rhombohedral MoTaW6 (R-3m, No. 166), neutral Mo-on-W antisite (MoW) (next to 3 Mo, 1 Ta and 4 W), vs. pure elements, 32 atoms/cell
functional: GGA-PBEsol
ΔE_f: -0.02 eV

AuHf2, thin film exposing the (001) face, roughly 12 Å in thickness, outermost Hf sites occupied by Zr
functional: LDA
mean density of states in a window of roughly ±0.2 eV centred on E_F: 1.161 states/eV per atom